* BaAgSeF (P4/nmm), Ag on Ba's site: r2SCAN with HSE06 band edges acceptor ionization energy (0/−) 0.07 eV, (0/−) charge transition level below the CBM 2.19 eV
* chalcopyrite CuAlS2(110) (I-42d), terminated by CuAlS2 over CuAlS2: r²SCAN energy of the lowest unoccupied surface state below the CBM 0.36 eV, direction-averaged surface stress (tensile positive) 0.4 N/m
* FeGa3 (P42/mnm), (111) surface, ending in Ga over 2 Ga, from the bulk band edges: HSE electron affinity χ 3.7 eV
* C-type Y2O3, Zn substituting for Y: HSE (remark: the host may rearrange around Zn_Y(+1)) (+/0) charge transition level above the VBM 0.82 eV, donor ionization energy (+/0) 4.84 eV